DFT results

Calculations on the gas-phase silylation Ti(CH3)2Cp2 + SiH4 → Ti(SiH3)(CH3)Cp2 + CH4 with ωB97M-V//ωB97X-D3(BJ) (remark: not checked against measurements) yield an activation enthalpy at 298 K (from separated reactants, singlet path) of 120.5 kJ/mol. With harmonic transition-state theory on rev-vdW-DF2, we obtain for the reaction AlCpI2* → AlCpI* + I* on Al/Cu-terminated θ-CuAl2(101) (remark: this method missed its lab check on barriers; a lower minimum than the products' lies just after the saddle) a log10 of the backward rate constant in s⁻¹ (300 °C, per site at unit coverages) of 12.7. Calculations on the etch step (*N)2(*NH)SiF + HF(g) + HF(g) → (*N)(*NH)SiF2 + *NH + HF(g) (HF breaking the Si-N back bond (to *N), with a second HF as the proton's relay) on β-Si3N4(0001) with OH and NH coverages of 6.0 and 6.0 nm⁻² (1.50 nm² cell) with HSE06-D3(BJ)//r2SCAN+rVV10 (remark: r2SCAN+rVV10 missed its lab check on barriers; the surface is metastable, as it has a lower form) yield an activation barrier (from the adsorbed state) of 1.35 eV. With LAK with a full core hole on r2SCAN geometries, we obtain for an O atom (neighbours Ga at 1.87 Å (which has 5 O), Zn at 1.91 Å (4 O), Zn at 1.96 Å (4 O)) in amorphous oxide of Ga and Zn in the atomic ratio 1:5 (defect-free, quenched sample 1, 1 eV broadening, energy scale calibrated to ZnO's measured peak) (remark: not checked against measurements; a learned potential made the glass) a peak cross-section of the O K-edge absorption (1st of 2 peaks) of 1.23 Mb and a peak cross-section of the O K-edge absorption (2nd of 2 peaks) of 0.43 Mb. With PBEsol (partly with r2SCAN force constants) + T-matrix and Boltzmann transport, we obtain for a H atom occupying a Sb lattice site (H_Sb) in AlSb (neutral, H relaxed off the site, like an interstitial beside a vacancy) (remark: the same calculation in r2SCAN missed its lab check; rough, as an atom is too loosely held to be harmonic) a threshold defect concentration (lowering the lattice thermal conductivity at 300 K by 10%) of 4.3e+17 cm⁻³ and a threshold defect concentration (lowering the lattice thermal conductivity at 300 K by 50%) of 9.4e+18 cm⁻³. With r2SCAN on r2SCAN+rVV10 geometries, we obtain for a free-standing (101) film of 8 cation layers cut from monoclinic (P21/c) Hf0.5Zr0.5O2 (Hf and Zr in alternate planes, with 2 H2O taken up on each face per 41 Å² cell) (remark: not checked against measurements) an energy relative to the bulk monoclinic (P21/c) phase and free H2O at 0 K of 103.8 meV per cation. With HSE06-D3(BJ)//r2SCAN+rVV10, we obtain for the reaction Ga(NH2)* + F* + NH3(g) → Ga(NH2)2* + HF(g) at a top Ga atom (originally bonded to 3 F and 2 O) on fluorinated β-Ga2O3(010) with 11.6 F/nm² (1.37 nm² cell) (remark: not checked against measurements; the surface is metastable, as it has a lower form) a reaction energy of the ligand's uptake of -0.19 eV. With HSE06 on r2SCAN geometries, we obtain for an O atom (bonded to 2 In and 2 Zn; 3.57 Å from the defect) at interstitial H (charge -1; as a hydroxyl; nearest metals Ga at 2.4 Å, Zn at 2.5 Å, In at 2.6 Å, In at 2.8 Å and In at 2.9 Å) in amorphous In-Ga-Zn oxide (In:Ga:Zn = 3:1:1) (remark: such values missed their lab check; a learned potential made the glass; it may ionize in a larger cell; metals trap two of the electrons, and in HSE06 such forms are almost never as stable as charge +1; includes a lasting rearrangement of the glass) a quadrupole coupling C_Q of ¹⁷O of -1.77 MHz. With RPBE on r2SCAN geometries, we obtain for vacancy-mediated migration of La in IrAl in Pm-3m (on Ir's site, paired with a vacancy of Ir) (remark: the same calculation in r2SCAN missed its lab check; may not be converged with the cell's size; an upper bound) an activation energy of diffusion at a fixed vacancy concentration of 2.77 eV. With r2SCAN+rVV10, we obtain for the Mo(110)/w-Al0.67Sc0.33N(0001)/Mo(110) capacitor in short circuit (8 cation planes thick, ordered alloy with zigzag chains of the rarer cation, bcc Mo strained to fit the film, abrupt single-domain model, with Al in place of all the outermost cations at its top interface, polarized away from the top interface) (remark: not checked against measurements) an out-of-plane electric field in the film (negative if it opposes the polarization) of 2.7 MV/cm. With r2SCAN+rVV10, we obtain for the reaction Hf* + pyridine(g) → Hf(py)* (py = pyridine) at a top Hf atom (originally bonded to 6 F) on HfOF2 (amorphous) (1.39 nm² cell) (remark: not checked against measurements; a state may be metastable; one site of one small amorphous model) a reaction energy of the ligand's uptake of -1.39 eV. With HSE06, we obtain for a vanadium atom occupying a Si lattice site in 4H-SiC (4H polytype, charge 0, spin 1/2, on the quasi-cubic site of Si, about Cs symmetry, nucleus: Si with 4 C at 1.87 to 1.89 Å, 3.09 Å from the atom with the most spin, mean of 2 alike, the higher in isotropic coupling's size of 2 such) (remark: the isotropic part lacks core polarization) an isotropic ²⁹Si hyperfine coupling a of -22.4 MHz and an axial ²⁹Si hyperfine coupling b (A∥ = a + 2b) of -1.44 MHz. Calculations on GaSb:Be (F-43m, [Be] = 1.1×10²¹ cm⁻³, 6.25% of the Ga sublattice) (periodic array of neutral dopants, at the undoped r2SCAN+rVV10 lattice, no spin-orbit coupling) with LAK on r2SCAN geometries (remark: not checked against measurements) yield a Fermi level below the valence band edge of 0.383 eV and a Fermi level below the conduction band edge of 1.197 eV. With r2SCAN, we obtain for an O atom (bonded to 2 In and 1 Ga; 3.35 Å from the defect) at an O vacancy with one H 2.0 Å away (charge -1; as H on metal; the missing O was bonded to 1 In and 2 Ga; the metals nearest to the vacant site are Ga at 1.5 Å, In at 1.6 Å, Ga at 2.3 Å, Ga at 3.3 Å and Zn at 3.6 Å) in amorphous indium gallium zinc oxide with an atomic ratio of In:Ga:Zn = 1:4:1 (remark: such values missed their lab check; a learned potential made the glass; metals trap two of the electrons, and in HSE06 such forms are almost never as stable as charge +1) a quadrupole coupling C_Q of ¹⁷O of 5.67 MHz and a field-gradient asymmetry η of 0.60. With rev-vdW-DF2, we obtain for the reaction ScCp2Cl* + SiH3* → ScCp2* + SiH3Cl* on Sc/Si-terminated ScSi(010) (axes c < a < b) (remark: this method puts whole depositions too far uphill) a reaction energy (each species adsorbed separately) of 1.43 eV. With PBEsol, we obtain for monolayer α-In2Se3-type Al2SeTe2 whose planes run Se, Al, Te, Al, Te from the bottom (relaxed from a polar start, fourfold metal below and sixfold above) (remark: not checked against measurements; rough, as the gap is nearly or fully closed; another form is lower than the polar one) a thickness between its outer atomic planes of 6.71 Å, a height of the middle anion above the metals' mean of 0.424 Å, an out-of-plane 2D polarization (positive upward) of -10.92 pC/m and an electrostatic potential step (vacuum above minus below) of -1.233 V. Calculations on vacancy-mediated migration of Ge in ZrSi2 in Cmcm (on Si's site, paired with a vacancy of Si, axes c < a < b) with PBEsol on r2SCAN geometries (remark: not checked against measurements; activation energies built on it missed their lab check) yield a migration barrier (within the (010) plane) of 1.18 eV, a upper bound on the migration barrier (in all three dimensions) of 1.85 eV and a top of the highest hop in which the guest moves (above the lowest guest-vacancy pair) of 0.98 eV. With harmonic transition-state theory on r2SCAN+rVV10//rev-vdW-DF2, we obtain for the reaction Rh(EtCp)(chd)* + O* → Rh(cyclo[C(CHCH3)CHCHCHCH])(chd)* + OH* on Rh(100) (chd: 1,3-cyclohexadiene) (remark: the same calculation in rev-vdW-DF2 missed its lab check on barriers) a log10 of the forward rate constant in s⁻¹ (200 °C, per site at unit coverages) of 3.3, a log10 of the forward rate constant in s⁻¹ (300 °C, per site at unit coverages) of 4.9 and a log10 of the forward rate constant in s⁻¹ (400 °C, per site at unit coverages) of 6.1. With TASK on r2SCAN geometries, we obtain for heavily doped InSb (F-43m) with 3.12% substitution of In by Sn ([Sn] = 4.5×10²⁰ cm⁻³) (periodic array of neutral dopants, at the undoped r2SCAN+rVV10 lattice, no spin-orbit coupling) (remark: not checked against measurements) a Fermi level above the conduction band edge (undoped host with as many electrons in rigid bands) of 0.994 eV and a density of states at the Fermi level (undoped host with as many electrons in rigid bands) of 2.8e+21 per eV per cm³. Calculations on one impact of a neutral 25 eV Ar atom on trimethylsilylated amorphous SiO2 (2.1 OSiMe3 and 2.1 OH per nm²) (incident along the normal, aimed at a point 0.1 Å from the highest Si atom, on a line that passes 1.55 Å from H 1.8 Å above the top and 1.67 Å from H 1.9 Å above the top, slab at 0 K, depths below the host's highest atom, negative above it) with r2SCAN molecular dynamics (remark: one trajectory, not a mean; a learned potential made the glass) yield a distance from the projectile to its nearest atom (at 1.2 fs) of 2.96 Å, a distance from the projectile to its nearest atom (at 7.1 fs) of 2.44 Å, a distance from the projectile to its nearest atom (at 13 fs) of 2.04 Å, a distance from the projectile to its nearest atom (at 19 fs) of 1.96 Å, a distance from the projectile to its nearest atom (at 26.7 fs) of 1.76 Å and a distance from the projectile to its nearest atom (at 31.1 fs) of 1.57 Å. With TASK on r2SCAN geometries, we obtain for InGaZnO4 (R3m) doped with tantalum to 4.9×10²⁰ atoms/cm³ (4% of the indium sites) (crystal with Ga and Zn in separate layers, periodic array of neutral dopants, at the undoped r2SCAN lattice, no spin-orbit coupling) (remark: the same calculation in HSE06 missed its lab check) a rise of the absorption edge (undoped host with as many electrons in rigid bands) of 1.058 eV, an optical effective mass (undoped host with as many electrons in rigid bands) of 0.424 m_e and a unscreened plasma energy (undoped host with as many electrons in rigid bands) of 1.79 eV. Calculations on F_i diffusion in PtAl2 in Fm-3m (under 1 bar of F2, as if the solution stayed dilute and no compound formed) with PBEsol + harmonic transition-state theory on rescaled r2SCAN geometries and vibrations (remark: not checked against measurements; the lowest interstitial has a host atom off its site, which may take a high barrier to reach; in the undisturbed crystal it would dissolve less, bind to vacancies more strongly and perhaps move faster; an unconverged hop may be higher; reaching this path from the most stable site may cost more; beyond the dilute limit, so only a formal value) yield a log10 of the permeability in atoms/(m s) (100 °C) of 38.7, a log10 of the permeability in atoms/(m s) (400 °C) of 29.6 and a log10 of the permeability in atoms/(m s) (800 °C) of 25.5. With HSE06 ΔSCF, we obtain for a Si atom (bonded to 1 F at 1.64 Å and 4 O at 1.68 to 1.74 Å; bonded to the added F; 2.4 Å into the amorphous SiO2 from the interface at the Si face (0001) of 4H-SiC) at a regular C-C bond with added F (charge -1; 0.2 Å into the 4H-SiC from the interface at the Si face (0001) of 4H-SiC) in a stack of SiO2/4H-SiC stack with (0001) and (000-1) interfaces (model 4) (remark: atoms' shifts narrowly missed their lab check; one small model of the interface; the passivant doesn't stay bonded at the defect; the frozen core made Si's shifts 12% too large in test molecules) a core-level Si 2p binding-energy shift (relative to the same atom without the defect) of -1.06 eV. With LAK on r2SCAN geometries, we obtain for an O atom (neighbours Ga at 1.79 Å (which has 4 O), Zn at 1.90 Å (4 O), Zn at 1.90 Å (4 O); 3.62 Å from the defect) at an O vacancy holding one H (charge -1; as H on metal; the missing O was bonded to 1 In, 1 Ga and 1 Zn; nearest metals Ga at 1.8 Å, Zn at 2.5 Å, In at 2.6 Å, Zn at 3.0 Å and In at 3.5 Å) in amorphous In-Ga-Zn oxide (In:Ga:Zn = 4:2:3) (remark: such values missed their lab check; a learned potential made the glass; it may ionize in a larger cell; metals trap two of the electrons, and in HSE06 such forms are almost never as stable as charge +1) a quadrupole coupling C_Q of ¹⁷O of 3.77 MHz and a field-gradient asymmetry η of 0.44.